Within rev-vdW-DF2, Co/Si-terminated CoSi(100) with one Co atom 3.0 Å below the surface replaced by Sn (remark: metastable, as a structure with a displaced host atom lies over 1 eV lower) is found to have a height of Sn above the clean surface's top atoms of -2.78 Å, a displacement of Sn from the lattice site of 0.29 Å, a distance from Sn to the nearest Co of 2.53 Å, a distance from Sn to the nearest Si of 2.60 Å, a Bader charge of Sn of 0.46 e and a largest displacement of a host atom of 0.63 Å.

The reaction In(py)* + 3 F* → In vacancy + InF3(py)(g) (py = pyridine) at a top In atom (originally bonded to 6 F) on InF3 (01-12) (1.17 nm² cell) was studied in HSE06-D3(BJ)//r²SCAN+rVV10 (remark: not checked against measurements), where its desorption energy of the etch product equals 4.38 eV.

the gas-phase reaction GeMe3(NHEt) → GeMe3 + NHEt was studied in ωB97M(2)//PBE0-D3(BJ) (remark: not checked against measurements), where its bond dissociation enthalpy at 298 K equals 350.0 kJ/mol.

A free-standing 4.04 nm thick (110) film of W (Im-3m) (18 atomic layers, 300 K, current along [1-1-1]) was studied in PBEsol + non-self-consistent spin-orbit coupling on rescaled r²SCAN geometries (remark: not checked against measurements), where its ballistic conductance per width (Fermi level shifted by -0.2 eV) equals 44.4 G₀/nm, its ballistic conductance per width (Fermi level shifted by -0.1 eV) equals 44.9 G₀/nm, its ballistic conductance per width (Fermi level shifted by +0.1 eV) equals 50.2 G₀/nm and its ballistic conductance per width (Fermi level shifted by +0.2 eV) equals 55.1 G₀/nm.

*AlF2 → *AlF + *F on the Al/Ni-terminated NiAl(110) facet was studied in r²SCAN+rVV10//rev-vdW-DF2 (remark: this method puts whole depositions too far uphill), where its reaction energy (each species adsorbed separately) equals 0.92 eV.

the gas-phase DI channel e⁻ + HOCl → 2e⁻ + ClO⁺ + H was studied in r²SCAN-D4//ωB97X-D3(BJ) (remark: not checked against measurements), where its thermochemical threshold energy at 0 K equals 14.43 eV.

The reaction Ru(dmbd)(CO)2* + H2 → RuH(CO)2(dmbd·H)* (and then RuC8H12O2 leaves to the gas) on amorphous HfO2 with 6.7 OH per nm², carrying the product of Ru(dmbd)(CO)3 → Ru(dmbd)(CO)2* + CO (1.19 nm² cell, gas at 10 Pa) was studied in transition-state theory on rev-vdW-DF2//r²SCAN+rVV10 (remark: not checked against measurements; one patch of a glass that a learned potential made; the precursor's own reaction is doubtful; the saddle may be that of another motion), where its log10 of the rate constant of the reaction from the adsorbed state in s⁻¹ (250 °C) equals 5.8.

A Zn atom (bonded to 4 O; 3.53 Å from the defect) at an O vacancy holding one H (charge +1; as H on metal; the missing O was bonded to 1 In, 1 Ga and 2 Zn; nearest metals In at 1.9 Å, Zn at 2.0 Å, Zn at 2.1 Å, Ga at 2.2 Å and Ga at 3.6 Å) in amorphous indium gallium zinc oxide with an atomic ratio of In:Ga:Zn = 2:1:1 was studied in DFT (r2SCAN) (remark: such values missed their lab check; a learned potential made the glass), where its quadrupole coupling C_Q of ⁶⁷Zn equals 24.3 MHz and its field-gradient asymmetry η equals 0.81.

Within r²SCAN+rVV10//rev-vdW-DF2, the reaction CNH* → NH* + C* on Al-terminated θ-CuAl2(001) (remark: the same calculation in rev-vdW-DF2 missed its lab check) is found to have an activation barrier from the adsorbed reactant of 1.04 eV.

the asymmetric 40.5° grain boundary (5 -14 3)/(-5 -13 6) (Σ23) in fcc Au was studied in DFT (r2SCAN), where its radius of the largest interstitial hole, to the nearest nucleus equals 2.41 Å.

Within harmonic transition-state theory on optB88-vdW//rev-vdW-DF2, HCOOH* → COOH* + H* on Ru(0001) already carrying 9.8 × 10¹⁴ CO/cm² (1.02 nm² cell) (remark: the same calculation in rev-vdW-DF2 missed its lab check on clean surfaces' barriers; any barrier to entering the layer is left out) is found to have a log10 of the reaction probability per collision from the gas (300 °C, if the layer doesn't block it) of -3.5.

Within HSE06 on r²SCAN geometries, an In atom (bonded to 5 O at 2.05 to 2.25 Å) in amorphous indium gallium zinc oxide with an atomic ratio of In:Ga:Zn = 1:3:2 (defect-free, quenched sample 3) (remark: such values missed their lab check, which had only other elements; a learned potential made the glass) is found to have a quadrupole coupling C_Q of ¹¹⁵In of -243 MHz.

Within PBE0-D3(BJ)//ωB97X-D3(BJ), the gas-phase dissociative ionization e⁻ + hfac → CF3CCHC(O)CF3 + O⁺ + 2 e⁻ (parent molecule: the neutral radical of the hexafluoroacetylacetonato ligand) (remark: not checked against measurements) is found to have a thermochemical threshold energy at 0 K of 19.17 eV.

Within r²SCAN+rVV10//rev-vdW-DF2, MoO2Br2(ads) on hex. MoSi2(10-11) (Si-term.) (remark: the same calculation in rev-vdW-DF2 missed its lab check on binding energies) is found to have a harmonic free energy of adsorption at 10 Pa (200 °C) of -2.43 eV, a harmonic free energy of adsorption at 10 Pa (300 °C) of -2.13 eV and a harmonic free energy of adsorption at 10 Pa (400 °C) of -1.84 eV.

hfac adsorbed on Cu(111) (hfac: hexafluoroacetylacetonate) was studied in rev-vdW-DF2, where its shortest bond from adsorbate O to surface Cu equals 2.13 Å, its O-C bond length within the adsorbate equals 1.28 Å, its longest C-C bond length within the adsorbate equals 1.54 Å and its longest C-F bond length within the adsorbate equals 1.36 Å.

Cu_6 on single-layer WS2 (lowest form found, unreacted with the surface) was studied in DFT (PBEsol) (remark: the same calculation in r2SCAN+rVV10 missed its lab check), where its binding energy per atom against isolated adatoms (positive if bound) equals 1.10 eV, its energy to detach one atom as an isolated adatom equals 1.98 eV, its energy per atom relative to the bulk metal equals 1.46 eV, its binding energy per atom against free atoms (positive if bound) equals 2.62 eV, its energy to split into adsorbed clusters of 4 and 2 atoms equals 2.52 eV and its energy to split into adsorbed clusters of 3 and 3 atoms equals 2.88 eV.

Al0.67Sc0.33N with 8.33% cation-site Gd doping in the layered-hexagonal (h-BN-type) phase, layers held planar (stress-free, one quasi-random Al28Sc16Gd4N48 cell) was studied in DFT (PBEsol) (remark: not checked against measurements), where its lattice constant a equals 3.494 Å and its lattice constant c equals 4.378 Å.

Within PBEsol ΔSCF on HSE06 geometries, an O atom (bonded to 3 Al at 1.75 to 1.92 Å; 2.4 Å into the amorphous Al2O3 from the interface) in a stack of Al2O3/In-terminated InP(001) (remark: atoms' shifts narrowly missed their lab check; one small model of the interface) is found to have a core-level O 1s binding-energy shift (relative to the mean line inside the amorphous Al2O3) of -0.19 eV, an initial-state part of the O 1s shift (relative to the mean line inside the amorphous Al2O3) of -0.13 eV and a final-state (screening) part of the O 1s shift (relative to the mean line inside the amorphous Al2O3) of -0.06 eV.

[Cu(C2H8N2)(OH)] (solvent: water) (distorted T-shaped, singlet, ligand bound by 2 amine N; ligand, in any protonation state: ethylenediamine) was studied in B3LYP-D4/C-PCM with no outer waters, where its highest harmonic wavenumber equals 3813 cm-1.

Within r²SCAN on PBEsol geometries, W on Ta's site at the 1/2⟨111⟩ edge dislocation in Ta (Im-3m) (Burgers vector 1/2⟨111⟩, line along ⟨112⟩, glide plane (110), one defect per 8.0 Å of line) (remark: this method missed its lab check) is found to have a binding energy to the dislocation (positive if they attract) of 0.07 eV.

Within hybrid DFT (HSE06), a Zn dopant on an Al site in In3AlAs4 (P-43m, No. 215) (an ordered alloy) (remark: not checked against measurements) is found to have a highest stable charge of 0.00 e and a lowest stable charge of -1 e.

the aqueous-phase reaction of F⁻ with the hafnium silicate model cluster Si(OH)3–OHf(OH)3 that breaks the Si–O bond (3 further explicit waters, etchant at 1 mol/L, associative path) was studied in ωB97M-V/C-PCM//B3LYP-D4 (remark: this method missed its lab check; the metal has fewer neighbors than in many solids, so may react far more easily than its film; the metal may hold too few waters; forms with a further bridge, which can be much lower, were left out), where its Gibbs energy barrier at 25 °C (largest rise from the reactants or any minimum reached first) equals 72.2 kJ/mol and its log10 of the Eyring rate per bond in s⁻¹ (25 °C, 1 mol/L of etchant) equals 0.1.

The Rh interstitial in silicon (charge 0, spin 1/2, about C2v symmetry, nucleus: Si with 4 Si at 2.34 to 2.39 Å and 1 Rh at 2.50 Å, 2.5 Å from the atom with the most spin, mean of 2 alike) was studied in hybrid DFT (HSE06) (remark: sensitive to the k-mesh; the isotropic part lacks core polarization), where its isotropic ²⁹Si hyperfine coupling a equals -9.61 MHz and its axial ²⁹Si hyperfine coupling b (A∥ = a + 2b) equals -7.94 MHz.

the gas-phase reaction AlMe2Cl + HF → AlMeFCl + CH4 was studied in r²SCAN-D4//PBE0-D3(BJ), where its reaction enthalpy at 298 K equals -185.7 kJ/mol.